DFT results

Task: estimate the PBEsol result for a (100)-cut slab of Tl2HSBr (roughly 12 angstroms thick, using the ordered phase's crystallographic axes, outermost thallium atoms replaced by indium).
Answer: CBM depth below vacuum 3.16 eV